Within r2SCAN+rVV10, a single Cu adatom on two layers of pseudomorphic Rh on Ir(111) (remark: this method missed its lab check on metal adatoms; the program warned about an electronic state; the slab's magnetism may be an artefact; the added element's arrangement is assumed) is found to have an adsorption energy from the free atom (negative if bound) of -3.504 eV.
the 180° DW on (10-10) in wurtzite-type Al0.833Yb0.167N (zigzag inversion domain boundary (IDB*), single random configuration of 216 sites) was studied in r2SCAN+rVV10, where its lattice constant a (of a single domain) equals 3.212 Å and its lattice constant c (of a single domain) equals 5.061 Å.
Within transition-state theory on r2SCAN+rVV10, the reaction AlMe3 → AlMe2* + Me* (AlMe3 = trimethylaluminium) at a full inhibitor layer of aniline (bound by aniline → C6H6N* + ½ H2; 1.9 per nm²) on bare Ru(0001) (1.57 nm² cell, gas at 10 Pa) (remark: not checked against measurements; the product can fall back, so it assumes a further step that takes 1 s; with estimated vibrations) is found to have a log10 of the net rate per site in s⁻¹, ignoring competing reactions (150 °C) of 4.5, a log10 of the net rate per site in s⁻¹, ignoring competing reactions (250 °C) of 2.4 and a log10 of the net rate per site in s⁻¹, ignoring competing reactions (350 °C) of -0.3.
Within r2SCAN, a free-standing 0.57 nm diameter [110] nanowire of RuAl (Pm-3m) (8 atoms per repeat, as Al4Ru4) (remark: this method missed its lab check on elements' work functions; magnetic here, unlike the bulk, perhaps spuriously) is found to have a work function of 4.20 eV.
wurtzite Ga0.75Sc0.25N with Gd on 4.17% of the cation sites (stress-free, one quasi-random Ga34Sc12Gd2N48 cell, uniform polarization reversal through the layered hexagonal structure) was studied in r2SCAN (remark: not checked against measurements), where its switching barrier equals 260.1 meV per formula unit and its energy of the reversed state relative to the start, with the dopants left in place equals 4.6 meV per formula unit.
One NH3 molecule in non-crystalline silicon oxycarbide containing 9 atom % C but no H (simulation cell Si42C10O64) (energetically preferred site in one glass model, centered 2.38 Å from the nearest atom of the unperturbed network, closest approach N–Si at 1.97 Å) was studied in PBE0-D3(BJ) on r2SCAN+rVV10 geometries (remark: not checked against measurements; the glass is a bond-switching model; for the intact gas, which may also react with the glass), where its solution energy (from the free gas, negative if bound) equals -1.27 eV.
Within transition-state theory with Eckart tunneling on CCSD(T)//ωB97X-D3(BJ) (ωB97X-V for some structures), the gas-phase ligand exchange WOF4 + Si2H6 → WH(O)F3 + SiH3SiH2F (remark: not checked against measurements; its basis overbinds saddles with such heavy atoms, so the barrier is probably too low) is found to have a log10 of the rate constant in cm³ molecule⁻¹ s⁻¹ (100 °C, high-pressure limit) of -25.3, a log10 of the rate constant in cm³ molecule⁻¹ s⁻¹ (200 °C, high-pressure limit) of -23.0, a log10 of the rate constant in cm³ molecule⁻¹ s⁻¹ (300 °C, high-pressure limit) of -21.4 and a log10 of the rate constant in cm³ molecule⁻¹ s⁻¹ (400 °C, high-pressure limit) of -20.2.
Within rev-vdW-DF2//r2SCAN+rVV10, the reaction MoO2Cl2 → MoO2Cl* + Cl* at a full inhibitor layer of 3-hexyne (bound by hexyne → C6H9* + ½ H2; 3.3 per nm²), less one molecule per cell, on clean molybdenum (110) surface (in-plane cell area 1.54 nm²) (remark: not checked against measurements; an unconfirmed saddle) is found to have a transition-state energy (relative to the separated reactants) of -3.62 eV and an activation barrier (from the adsorbed state) of 0.47 eV.